First-principles data

Within PET-OMat-S (machine-learned potential), La6LuSe8 in Fm-3m, #225 (remark: without LO-TO splitting) is found to have a highest optical phonon frequency at Γ of 180 cm-1. Within r2SCAN+D3(BJ), C2HgN2Te2 in Cmce, #64 is found to have an atomic volume of 24.4 Å³ per atom. HfSeCl2 in R3m, #160 was studied in DFT-PBEsol (remark: without LO-TO splitting), where its highest optical phonon frequency at Γ equals 347 cm-1. Within PET-OMat-S (machine-learned potential), HfSb in P63/mmc, #194 is found to have an atomic volume of 24.7 Å³ per atom. Pb5STe4 in R-3m, #166 was studied in PET-OMat-S (machine-learned potential) (remark: without LO-TO splitting), where its highest optical phonon frequency at Γ equals 188 cm-1. Ta5Ag3 in C2/m was studied in DFT-r2SCAN, where its atomic volume equals 17.8 Å³ per atom. NaScS2 in R-3m, #166 (ε_[11-20] = -3%, uniaxial) was studied in DD-r2SCANH, where its calculated Eg^dir equals 3.752 eV. AgCr4MnSe8 in F-43m, #216 (-0.8% (001) biaxial strain) was studied in DFT-r2SCAN, where its density of states within about 0.4 eV of the Fermi energy equals 0.236 states/eV per atom, its spin polarization P close to the Fermi level equals 76.27 % and its largest local magnetic moment (spin contribution) equals 4.108 μB.